Simulation summary

Calculations on orthorhombic Cu2HgGeTe4 in Aem2 with HSE06 (remark: doubtful: it includes the strain energy of another functional's geometry) yield an energy relative to the I-42m order of 71.89 meV/atom.
Calculations on Y2Zr2S7 in C2/m with optPBE-vdW yield a calculated band gap of 1.76 eV.
With HSE06, we obtain for cubic Cs2InBiBr6 in Fm-3m a calculated smallest direct gap of 1.351 eV and a hole mass (harmonic mean over directions) of 0.111 m_e.
Calculations on orthorhombic SrPtH4 in Immm with LDA yield a bulk modulus of 50 GPa.
Calculations on trigonal Fe2Co3Ga in P-3m1 (+3% biaxial strain parallel to (0001)) with TM yield a net magnetic moment of 1.66 μB per atom.
Calculations on monoclinic C6H9N3S2 in P21 (+1.5% biaxial strain parallel to (001)) with HSE06+D3(BJ) (remark: doubtful: the cell isn't fully relaxed) yield a mean electron effective mass of 1.79 electron masses.
With HSE06, we obtain for Sc4Mn2Fe2Si3Ge in Pm (+3% biaxial strain in the (010) plane, other dimensions held) a calculated band gap of 0.00 eV.
Calculations on Pt2NiAl4 in R-3m with r²SCAN yield a bulk modulus of 167 GPa.